Calculated properties

RPBE//rev-vdW-DF2 predicts that the reaction Ti(N(CH3)2)2Cl2* → Ti(CH3NCH2)(N(CH3)2)Cl2* + H* on Si/Ti-terminated Ti5Si3(0001) (remark: the program warned about an electronic state; the barrier may be far too high, as the path may not begin at the reactant's lowest pose; it probably has a faster way to split) has an E_a from the adsorbed reactant of 0.71 eV and a transition-state energy relative to the gas-phase reactant of -0.48 eV.

r2SCAN on HSE06 geometries gives Ti(Al) in AlN (charge q = -1, electron spin 1, symmetry ≈ C_3v) a summed spin population Σρ(Al) of 0.19 electrons, a summed spin population Σρ(N) of 0.26 electrons and a summed spin population Σρ(Ti) of 1.55 electrons.

HSE06 ΔSCF on r2SCAN+rVV10 geometries predicts that an O atom (in C4H10AlO4; bonded to C and Al; accepting 2 H bonds from O) of the adsorbed product of the step O-AlMe(OiPr)* + O3 → O-AlMe(OCMe2-OOOH)* (earlier: AlMe2(OiPr) monomer binds at O-H and loses Me as CH4) on (0001)-oriented α-Al₂O₃ with its surface hydroxylated to 15.3 bridging OH per nm² (at a coverage of 0.73/nm²) (remark: not checked against measurements; the product may have lower forms) has an O 1s core-electron binding energy shift (ΔCEBE) from O bonded to both C and Al in an isolated (CH3)2AlOCH(CH3)2 molecule of -1.52 eV.

HSE06-D3(BJ)//r2SCAN+rVV10 predicts that the etch step (*O)2Si(OH)2 + HF(g) + NH3(g) → (*O)2SiF(OH) + H2O(g) + NH3(g) (HF replacing OH, with NH3 as the proton's relay) on α-quartz SiO2(0001) with 9.7 geminal silanols per nm² (1.44 nm² cell) (remark: r2SCAN+rVV10 missed its lab check on barriers; a barrierless path may exist; a higher saddle may lie on the way; the saddle covers only a later part of the step; the saddle covers only part of the step; the saddle may be that of another motion) has a reverse barrier from the adsorbed products of 0.30 eV.

RPBE//rev-vdW-DF2 gives the surface reaction SiH₃Cl* → SiH₂Cl* + H* on silicon-terminated CoSi₂(111) precovered with 1.3 iPr-amd/nm² (1.49 nm² cell, iPr-amd: N,N'-diisopropylacetamidinate) (remark: not checked against measurements) a ΔE of reaction with adsorbates at infinite separation of -0.32 eV.

r2SCAN + defect scattering theory predicts that the Nᵢ–V(Al) center in Al₈Mo₃ in C2/m, no. 12 (vacant Al 4i site, closest neighbor Mo (2.55 Å), cell angle β = 101°) (remark: not checked against measurements; only the initial slope, as a whole at.% may add far less) has a direction-averaged residual resistivity per atomic percent in the dilute limit of 153 μΩ cm per at.%, a dilute-limit defect resistivity per at.% for current along a of 124 μΩ cm per at.%, a b-axis residual resistivity per atomic percent in the dilute limit of 204 μΩ cm per at.% and a c-axis residual resistivity per atomic percent in the dilute limit of 138 μΩ cm per at.%.

RPBE ΔSCF on r2SCAN+rVV10 geometries gives a surface Ru atom (bonded to H and 12 Ru; 2.1 Å below the adsorbate-free surface's top heavy atom; one of 3 alike) beside intact adsorbed AlH3(NMe3) on Ru(0001), with a full layer of H in fcc hollows (coverage 0.99 per nm²) (remark: its lab check passed, but had no case like this) a binding energy of the Ru 3d5/2 photoemission line (zero at the Fermi level, calibrated using one measured line) of 280.02 eV and a Ru 3d5/2 BE shift from the substrate signal of 0.02 eV.

harmonic transition-state theory on RPBE//rev-vdW-DF2 predicts that the elementary step C₂H₂* → CHC* + H* on the Si-terminated (210) surface of HfSi (cell with b < c < a) (remark: the barrier may be too low, as DFT didn't follow the whole path) has a log10 of the forward rate coefficient in s⁻¹ at 200 °C of 1.2, a log10 of the forward rate coefficient in s⁻¹ at 300 °C of 3.4, a log10 of the forward rate coefficient in s⁻¹ at 400 °C of 5.0, a 300 °C reverse rate constant per site at unit coverages, log10(k/s⁻¹) of 7.2 and a log10 of the reactive sticking coefficient at 300 °C of -0.3.

LDA on r2SCAN+rVV10 geometries gives a shorted MFM stack of RuAl(110)/o-Hf₀.₅Zr₀.₅O₂(001) (Pca21)/RuAl(110) (8 cation planes thick, ordered alloy, CsCl-type RuAl strained to fit the film, abrupt single-domain model, polarization counted from cubic fluorite, with 1/2 O removed for each outermost cation at its top interface, polarized away from the top interface) (remark: not checked against measurements) an electric field in the film perpendicular to the interfaces (positive in the polarisation direction) of 2.1 MV/cm.

optB88-vdW on rev-vdW-DF2 geometries predicts that an ordered monolayer of the amine C6H7N (R-NH2 → RNH2*, R = phenyl) on clean Al(111) single-crystal surface (Γ = 3.63 molecules nm⁻², 1/cell) (remark: not checked against measurements; noisy by about 0.05 eV) has a work function of the bare surface of 4.23 eV.

r2SCAN gives Pt diffusion via vacancies in MoC in P-6m2, no. 187 (occupying the Mo lattice site, associated with a missing Mo atom) (remark: not checked against measurements) a solute–vacancy binding energy (positive = attractive) of 0.80 eV.

HSE06 predicts that the N(O)–N(O) center in argutite (GeO₂) (charge -1, spin 1/2, about C1 symmetry, nucleus: N with 3 Ge at 1.90 to 1.92 Å, part of the defect and with the most spin) has a smallest-magnitude principal value of the ¹⁴N hyperfine tensor of -7.32 MHz, a principal component of A(¹⁴N) with the second-largest magnitude of -7.74 MHz, an A(¹⁴N) principal value (largest in magnitude) of 114 MHz and a core contribution to A_iso(¹⁴N) of -41.2 MHz.

ωB97M-V/SMD//B3LYP-D4 predicts that the aqueous oxidation of the Ge-Ge bond of GeH3-GeH3 (a cluster model of germanium) by H2SO5 (1 mol dm⁻³ preassociated etchant, 3 further water molecules treated explicitly, oxidation in one elementary step) (remark: this method missed its lab check; probably too high, as this functional overestimates saddles with a long O-O bond) has a ΔG‡ relative to separated reactants for 2 Ge-O bonds forming, Ge-Ge bond breaking, O-O bond breaking and 2 H transfers, 25 °C of 153.4 kJ/mol.

PBEsol on r2SCAN geometries gives Ni diffusion via vacancies in HfC in Fm-3m, no. 225 (Hf-substitutional, in a pair with V_Hf, rich limits at Δμ_i = 0 or zero vacancy formation energy, whichever is reached first, without other compounds) (remark: the same calculation in r2SCAN missed its lab check; a lower path may be missing; diffusion in real samples may be far faster) an activation energy of diffusion with equilibrium vacancies, Hf-rich of 10.53 eV and an activation energy of diffusion with equilibrium vacancies, C-rich of 9.31 eV.

CCSD(T) with measured sublimation enthalpies and rev-vdW-DF2's formation energy of the solid predicts that the reaction Cu(hfac)(vtms)(g) + 7/2 [AlH(CH3)2]2(g) → CuAl2(s) + Al(hfac)(CH3)2(g) + 4 Al(CH3)3(g) + vtms(g) + 7/2 H2(g) (hfac: hexafluoroacetylacetonate, vtms: vinyltrimethylsilane, SiC5H12) has a heat of reaction at 298 K (ΔH) of 0.04 eV.

r2SCAN gives InGaZnO₄:P (R3m, 11.1% substitution on the Zn site, [P] = 1.4×10²¹ cm⁻³) (Ga/Zn layer-ordered crystal, periodic neutral dopants on C_s sites, pristine r2SCAN cell, no SOC) (remark: not checked against measurements; the host is distorted throughout the cell; another form is close in energy, and other methods may prefer it) a band velocity at the Fermi surface normalized to the undoped band's (corrected for the dopant array's band folding) of 0.90, a spectral weight retained by the unfolded band at E_F of 87 %, a P-derived fraction of the band at the Fermi level E_F of 1.8 % and a percentage contribution of the replaced atom to the undoped band at the Fermi level of 0.8 %.